{"compound": "tetragonal ordered CsBr0.5I0.5", "space_group": "P4/mmm, No. 123", "method": "WC", "calculated min. direct gap [eV]": 3.683}
{"compound": "Hf2Zr2C3N", "space_group": "R-3m", "system": "(11-20) surface, 4.9 Å film", "method": "r2SCAN+rVV10", "remark": "doubtful: it includes the strain energy of another functional's geometry", "E_surf [J m-2]": 3.94}